First-principles data

Crystal  Case  Method  d(Si–Si) at the saddle point for the bond being cleaved [Å]  TS imaginary mode frequency with a frozen slab (absolute value) [cm⁻¹]  Transition-state net Bader charge of the adsorbate [e]  ZPE(TS) − ZPE(reactant state) [eV]
Si2H6(ad) → 2 SiH3(ad) on Si-terminated TaSi2(10-12), precovered with 11.8 Si per nm²  1.53 nm² surface supercell  rev-vdW-DF2  2.58  171  0.01  -0.05